## In2Au4MgCa (space group R-3m)
HSE06 results
remark: doubtful: it includes the strain energy of another functional's geometry
formation energy: -0.49 eV per atom

## Hf2Se3 (space group P2_1/m)
r²SCAN results
formation energy: -1.43 eV per atom

## SrHOI (space group P6_3mc)
r2SCAN+D4 results
formation energy: -2.12 eV per atom

## SnLiRbCl6 (space group P312)
HSE06 results
formation energy: -1.51 eV per atom

## W2VSe6 (space group Cm)
r2SCAN+D3(BJ) results
formation energy: -0.66 eV per atom

## TiScSrBaO6 (space group F-43m)
vdW-DF-cx results
formation energy: -3.36 eV per atom

## Mg2Cd8SeSTe8 (space group P1)
PET-OMat-S+D3(BJ) (machine-learned potential) results
formation energy: -0.50 eV per atom

## Au12Ge (space group Im-3)
PET-OMat-S (machine-learned potential) results
formation energy: 0.03 eV per atom

## PdLaAs (space group P6_3/mmc)
r²SCAN results
formation energy: -1.42 eV per atom

## Co3Hf2Sc2 (space group R-3m)
PBEsol results
formation energy: -0.29 eV per atom

## ZnCd4S4Se (space group Imm2)
HSE06 results
formation energy: -0.80 eV per atom

## Al4P3As (space group P3m1)
PET-OMat-S+D3(BJ) (machine-learned potential) results
formation energy: -0.53 eV per atom

## Mg2Hg3Te3SSe (space group C2221)
PET-OMAD-S+D3(BJ) (machine-learned potential) results
formation energy: -0.43 eV per atom

## Hf3Si2 (space group P4/mbm)
r²SCAN results
formation energy: -0.84 eV per atom

## NiK4O4 (space group C2/m)
optPBE-vdW results
remark: doubtful: it includes the strain energy of another functional's geometry
formation energy: -1.30 eV per atom

## SrS3 (space group Aea2)
PBEsol results
formation energy: -1.09 eV per atom

## Ag4Pt5Ti3 (space group Cm)
r2SCAN-L results
remark: doubtful: it includes the strain energy of another functional's geometry
formation energy: -0.29 eV per atom

## PbSnSSe (space group Cm)
r²SCAN results
formation energy: -0.56 eV per atom

## Ba6NO3F2 (space group C2/m)
PBEsol results
formation energy: -2.37 eV per atom

## Cu6Cs2S2TeSe (space group Cm)
HSE06 results
remark: doubtful: it relaxed to a cell whose proportions differ from the given one's by over 8%
formation energy: -0.61 eV per atom

## Ir3Rh3Co10 (space group C2)
PBEsol results
formation energy: 0.05 eV per atom

## Cu4Ag3 (space group I4/mmm)
r²SCAN results
formation energy: 0.06 eV per atom

## Ag3Pt2Sc2Hf (space group Amm2)
r2SCAN+rVV10 results
remark: doubtful: it includes the strain energy of another functional's geometry
formation energy: -0.69 eV per atom

## CdFrP (space group P4/nmm)
r2SCAN+SOC results
remark: doubtful: it includes the strain energy of another functional's geometry
formation energy: -0.43 eV per atom